Sm3Fe5O12 (Ia-3d): theory against experiment

Density: calculated: r2SCAN+U 6.21 g/cm³ | measured: 6.23 g/cm³ (garnet, X-ray density)